perovskite KTaO3:Nb (1 Nb_Ta per 8 f.u.), fully optimized at 0 GPa, space group R3m, pseudocubic axes chosen so that a ≤ b ≤ c
functional: r2SCAN+rVV10
remark: not checked against measurements; functionals disagree on whether it's polar; includes local shifts around the defects
mean polar displacement of Ta along a: 0.013 Å
mean polar displacement of Ta along b: 0.013 Å
mean polar displacement of Ta along c: 0.013 Å

perovskite KTaO3:Nb (2 Nb_Ta per 8 f.u.), single SQS, zero stress, space group P4mm, pseudocubic axes a ≤ b ≤ c
functional: DFT-LDA
remark: not checked against measurements; functionals disagree on how polar it is; includes local shifts around the defects
mean polar displacement of Ta along a: 0.000 Å
mean polar displacement of Ta along b: 0.000 Å
mean polar displacement of Ta along c: 0.017 Å